First-principles data

Q: What does PBE+D3(BJ) give for Bi2Sb2S3Te2Se in Cm?
A: The energy of mixing from Bi2Sb2S3Te3 and Bi2Sb2S3Se3 in the Cm structure is -3.866 meV/atom.